Simulation summary

Task: estimate the HSE06 + Boltzmann transport with a constant mean free path result for tetragonal TlCu₄S₃ (thallium copper sulfide) (No. 123) (at the r2SCAN equilibrium geometry) (remark: the same calculation in r2SCAN missed its lab check; so anisotropic that a polycrystal's value can lie far from the mean).
Answer: ordinary low-field Hall coefficient R_H for B ∥ a at 295 K (negative for electrons) 5.54 ×10⁻¹⁰ m³/C, ordinary weak-field Hall coefficient at 295 K with the field along the c axis (negative for electron-like carriers) 7.79 ×10⁻¹⁰ m³/C and orientation-averaged normal Hall coefficient at 295 K (low field, negative for n-type conduction) 6.29 ×10⁻¹⁰ m³/C

Task: estimate the PBEsol + Boltzmann transport with a constant relaxation time result for tetragonal La-Cu-Al compound LaCuAl₃ (No. 107) (at the r2SCAN equilibrium geometry) (remark: the same calculation in r2SCAN missed its lab check on Hall coefficients for a constant mean free path).
Answer: ordinary low-field Hall coefficient R_H for B ∥ a at 295 K (negative for electrons) 1.53 ×10⁻¹⁰ m³/C, ordinary weak-field Hall coefficient at 295 K with the field along the c axis (negative for electron-like carriers) 0.611 ×10⁻¹⁰ m³/C and orientation-averaged normal Hall coefficient at 295 K (low field, negative for n-type conduction) 1.23 ×10⁻¹⁰ m³/C

Task: estimate the LAK + Boltzmann transport with a constant mean free path result for orthorhombic Sr-Sn compound SrSn₄ (No. 63) (relaxed using the r2SCAN functional, a the shortest axis and b the longest) (remark: the same calculation in r2SCAN missed its lab check).
Answer: ordinary low-field Hall coefficient R_H for B ∥ a at 295 K (negative for electrons) 1.17 ×10⁻¹⁰ m³/C, weak-field ordinary Hall coefficient at 295 K with the magnetic field along the b axis 2.58 ×10⁻¹⁰ m³/C, ordinary weak-field Hall coefficient at 295 K with the field along the c axis (negative for electron-like carriers) -0.075 ×10⁻¹⁰ m³/C and orientation-averaged normal Hall coefficient at 295 K (low field, negative for n-type conduction) 1.22 ×10⁻¹⁰ m³/C

Task: estimate the r2SCAN + Boltzmann transport with a constant relaxation time result for YAgSb2 (P4/nmm) (r2SCAN structure) (remark: this method missed its lab check on Hall coefficients for a constant mean free path; a component's sign depends on the scattering that is assumed; may not be converged; so anisotropic that a polycrystal's value can lie far from the mean).
Answer: ordinary low-field Hall coefficient R_H for B ∥ a at 295 K (negative for electrons) -19.6 ×10⁻¹⁰ m³/C, ordinary weak-field Hall coefficient at 295 K with the field along the c axis (negative for electron-like carriers) -1.00 ×10⁻¹⁰ m³/C and orientation-averaged normal Hall coefficient at 295 K (low field, negative for n-type conduction) -13.4 ×10⁻¹⁰ m³/C

Task: estimate the PBEsol + Boltzmann transport with a constant relaxation time result for tetragonal Lu-Co-Ga compound Lu₂CoGa₈ (No. 123) (at the r2SCAN equilibrium geometry) (remark: the same calculation in r2SCAN missed its lab check on Hall coefficients for a constant mean free path; so anisotropic that a polycrystal's value can lie far from the mean).
Answer: ordinary low-field Hall coefficient R_H for B ∥ a at 295 K (negative for electrons) -1.30 ×10⁻¹⁰ m³/C, ordinary weak-field Hall coefficient at 295 K with the field along the c axis (negative for electron-like carriers) -3.28 ×10⁻¹⁰ m³/C and orientation-averaged normal Hall coefficient at 295 K (low field, negative for n-type conduction) -1.96 ×10⁻¹⁰ m³/C

Task: estimate the HSE06 + Boltzmann transport with a constant relaxation time result for orthorhombic Ca-Pt-Cd compound Ca₂Pt₂Cd (No. 71) (crystal structure from r²SCAN, cell edges a, b, c in order of increasing length) (remark: the same calculation in r2SCAN missed its lab check on Hall coefficients for a constant mean free path).
Answer: ordinary low-field Hall coefficient R_H for B ∥ a at 295 K (negative for electrons) -1.24 ×10⁻¹⁰ m³/C, weak-field ordinary Hall coefficient at 295 K with the magnetic field along the b axis -1.48 ×10⁻¹⁰ m³/C, ordinary weak-field Hall coefficient at 295 K with the field along the c axis (negative for electron-like carriers) -1.21 ×10⁻¹⁰ m³/C and orientation-averaged normal Hall coefficient at 295 K (low field, negative for n-type conduction) -1.31 ×10⁻¹⁰ m³/C

Q: What does r2SCAN with spin–orbit coupling + Boltzmann transport with a constant relaxation time give for tetragonal SrCu₂Ge₂ (strontium copper germanide) (No. 139) (at the r2SCAN equilibrium geometry) (remark: the same calculation in r2SCAN missed its lab check on Hall coefficients for a constant mean free path)?
A: The ordinary low-field Hall coefficient R_H for B ∥ a at 295 K (negative for electrons) is 1.47 ×10⁻¹⁰ m³/C, the ordinary weak-field Hall coefficient at 295 K with the field along the c axis (negative for electron-like carriers) is -0.286 ×10⁻¹⁰ m³/C and the orientation-averaged normal Hall coefficient at 295 K (low field, negative for n-type conduction) is 0.884 ×10⁻¹⁰ m³/C.

Q: What does HSE06 + Boltzmann transport with a constant relaxation time give for orthorhombic Lu-Ni-Sn compound Lu₆Ni₂Sn (No. 71) (crystal structure from r²SCAN, cell edges a, b, c in order of increasing length) (remark: the same calculation in r2SCAN missed its lab check on Hall coefficients for a constant mean free path)?
A: The ordinary low-field Hall coefficient R_H for B ∥ a at 295 K (negative for electrons) is -22.6 ×10⁻¹⁰ m³/C, the weak-field ordinary Hall coefficient at 295 K with the magnetic field along the b axis is -4.41 ×10⁻¹⁰ m³/C, the ordinary weak-field Hall coefficient at 295 K with the field along the c axis (negative for electron-like carriers) is -7.28 ×10⁻¹⁰ m³/C and the orientation-averaged normal Hall coefficient at 295 K (low field, negative for n-type conduction) is -11.4 ×10⁻¹⁰ m³/C.

Task: estimate the r2SCAN + Boltzmann transport with electron-phonon scattering result for B33 HfNi (Cmcm) (axes a < c < b) (remark: this method missed its lab check on Hall coefficients for a constant mean free path; the phonons aren't converged).
Answer: ordinary low-field Hall coefficient R_H for B ∥ a at 295 K (negative for electrons) -6.39 ×10⁻¹⁰ m³/C, weak-field ordinary Hall coefficient at 295 K with the magnetic field along the b axis -2.73 ×10⁻¹⁰ m³/C, ordinary weak-field Hall coefficient at 295 K with the field along the c axis (negative for electron-like carriers) -3.48 ×10⁻¹⁰ m³/C, orientation-averaged normal Hall coefficient at 295 K (low field, negative for n-type conduction) -4.20 ×10⁻¹⁰ m³/C and lattice-scattering-limited Hall mobility at 295 K based on averages over directions 16 cm2/V·s

Q: What does HSE06 + Boltzmann transport with a constant mean free path give for La3MgBi5 (P63/mcm) (r2SCAN structure) (remark: the same calculation in r2SCAN missed its lab check; without dispersion, so weakly bound layers or chains may lie too far apart; a component's sign depends on the scattering that is assumed)?
A: The ordinary low-field Hall coefficient R_H for B ∥ a at 295 K (negative for electrons) is -1.28 ×10⁻¹⁰ m³/C, the ordinary weak-field Hall coefficient at 295 K with the field along the c axis (negative for electron-like carriers) is 17.6 ×10⁻¹⁰ m³/C and the orientation-averaged normal Hall coefficient at 295 K (low field, negative for n-type conduction) is 5.01 ×10⁻¹⁰ m³/C.

Task: estimate the r2SCAN + Boltzmann transport with a constant mean free path result for Nb3Ir (Pm-3n) (r2SCAN structure) (remark: this method missed its lab check; the mean Hall coefficient's sign depends on the scattering that is assumed).
Answer: ordinary R_H (295 K, B → 0) -1.30 ×10⁻¹⁰ m³/C

Q: What does r2SCAN + Boltzmann transport with a constant mean free path give for BaZnPb (P63/mmc) (r2SCAN structure) (remark: this method missed its lab check; a component's sign depends on the scattering that is assumed; so anisotropic that a polycrystal's value can lie far from the mean)?
A: The ordinary low-field Hall coefficient R_H for B ∥ a at 295 K (negative for electrons) is -52.2 ×10⁻¹⁰ m³/C, the ordinary weak-field Hall coefficient at 295 K with the field along the c axis (negative for electron-like carriers) is -61.9 ×10⁻¹⁰ m³/C and the orientation-averaged normal Hall coefficient at 295 K (low field, negative for n-type conduction) is -55.4 ×10⁻¹⁰ m³/C.